Compound, Case, Method, Remark, Result
In_Hf near the a-HfO₂/a-InGaZn₄O₇ interface, "0.6 Å from interface 2 in a-HfO₂, coordinated by 7 O", r²SCAN, one site in one model; involves a charge at which the stack's own anions bond to each other; not converged with the cell's size; the same calculation in HSE06 missed its lab check, +1/-1 trap level above the valence band edge of amorphous InGaZn₄O₇ 0.55 eV
Ga_i point defect near the interface of a-Al₂O₃ on a-InGaZn₄O₇, "1.0 Å past interface 1 into the amorphous InGaZn₄O₇, for q = +3 bound to 5 O, for q = +1 bound to 3 O + 1 Zn", r²SCAN, one site in one model; a metastable level in HSE06; includes a wider rearrangement of the stack; the defect moves or rebonds away from this site; the same calculation in HSE06 missed its lab check, +2/+1 trap level above the valence band edge of amorphous InGaZn₄O₇ 1.25 eV